Formula, Symmetry, System, Functional, γ_surf [J/m2]
WMoGeSi3, Amm2, "(010) surface, 4.6 Å film", GGA-PBEsol, 2.28